According to optB86b-vdW on r2SCAN geometries, a vanadium interstitial in Ti2AlN [#194] has a magnetic moment of V of 0 μB.

At the optB86b-vdW on r2SCAN geometries level, V on Ta's site in TaB2 [P6/mmm] shows a magnetic moment of V of 0 μB.